First-principles data

With OFR2, we obtain for Sc2Ta2BC2 (No. 1) (in the Sc2Mo2BC2 lattice) a DOS near EF (about ±0.4 eV) of 0.450 states/eV per atom.
With PET-OMat-S (machine-learned potential), we obtain for Ni7Pd2 (No. 189) a V/N of 12 Å³ per atom.
Calculations on KBaP (No. 216) (under biaxial strain of +1.2% in the (110) plane) with LDA yield a V/N of 35 Å³ per atom.
With PBEsol+DMFT, we obtain for C10H2CuF12O4 (No. 2) a highest long-lived on-site d-electron moment in the paramagnetic (PM) phase of 0.830 Bohr magnetons and a maximum short-time (τ = 0) d-shell moment of 0.932 Bohr magnetons.
With r²SCAN, we obtain for Ag2CoSnS4 (I-4) (-0.5% biaxial strain in the (001) plane) an ε⊥ (normal to the (001) plane) of 0.763 %.
With PET-OMat-S (machine-learned potential), we obtain for Ti2W2N3 (No. 139) a bulk modulus of 304 GPa.
Calculations on BiSb3Se3 (No. 166) (in the BiSb3Te3 lattice) with rVV10 yield a DOS near EF (about ±0.4 eV) of 0.180 states/eV per atom.
With r²SCAN, we obtain for Ti5Ru6 (Immm) (-2% biaxial strain in the (100) plane) a cell parameter a of 4.368 Å, a b of 5.952 Å, a unit-cell edge length c of 12.50 Å, a theoretical density of 8.643 g/cm3, a mean distance to the closest neighbouring atom of 2.546 Å and a shortest Ru–neighbor distance in the first coordination shell of 2.517 Å.
With PBEsol, we obtain for Zn2Hg3Te5 (I-4m2) a minimum optical phonon frequency ω_min at the Γ point (imaginary modes negative) of 14.19 1/cm.
With SevenNet-0 (machine-learned potential), we obtain for In7P5Sb2 (R3m) a minimum optical phonon frequency ω_min at the Γ point (imaginary modes negative) of 15.39 1/cm.
Calculations on Ga3PAsSb (No. 156) (P3m1 ordered phase, 25% dissimilar pairs) with PBEsol yield a ΔE relative to the P3m1 ordered structure (33% unlike pairs) of -0.349 meV atom⁻¹.
Calculations on FeSbO4 (No. 109) (AFM, alternating (001) planes) with SCAN yield a maximum site-projected spin moment of 4.096 Bohr magnetons.
With PBEsol, we obtain for CsAgZnSe2 (Cmme) (on the lattice of CsAuZnSe2) an electron band mass of 0.24 m0.
With SCAN, we obtain for ordered Sn0.5Si0.5C (No. 160) a DOS near EF (about ±0.2 eV) of 0.063 states/eV per atom.
Calculations on Ni3Ag6InSb (No. 8) ([010] axis strained uniaxially by -1%) with r²SCAN yield a longest Ni–X distance (X = first-shell neighbor) of 3.005 Å.
With RPA@PBEsol, we obtain for PtNi (No. 166) (spin-restricted) (remark: doubtful: it includes the strain energy of another functional's geometry) a ΔE relative to the ferromagnetic (FM) start of 121.7 meV per Ni atom.
With rSCAN, we obtain for VAg3 (No. 194) a DOS near EF (about ±0.2 eV) of 0.761 states/eV per atom and a maximum site-projected spin moment of 2.778 Bohr magnetons.
With r²SCAN, we obtain for Mn2FeGe (No. 123) (remark: doubtful: it relaxed to a cell whose proportions differ from the given one's by over 8%) a V/N of 13 Å³ per atom.
Calculations on ordered Hg0.2Zn0.4Cd0.4S0.2Te0.8 (No. 1) with r²SCAN yield a V/N of 30 Å³ per atom.
With PBEsol, we obtain for CrN (No. 187) a DOS near EF (about ±0.2 eV) of 0.664 states/eV per atom, an average Fermi velocity of 3.476 10⁵ m/s and a total energy with respect to the P63/mmc structure of 3.14 meV atom⁻¹.
With r²SCAN, we obtain for Fe2Ru9Cu (No. 123) (remark: doubtful) a DOS near EF (about ±0.4 eV) of 1.003 states/eV per atom, a spin polarization near the Fermi level of -5.26 % and a maximum site-projected spin moment of 2.683 Bohr magnetons.
Calculations on Ti2VIr2CoAl2 (No. 115) (P-4m2 ordered phase, 100% dissimilar pairs) with PBEsol yield a net magnetization of 0.4 μB per atom.
With PBEsol, we obtain for NiSeO3 (Pnma) (-3% biaxial strain in the (001) plane) (remark: not the ground state) a V/N of 10 Å³ per atom.
Calculations on Ru3MoN2 (P3m1) with MS1 yield an E_f of 0.5 eV atom⁻¹.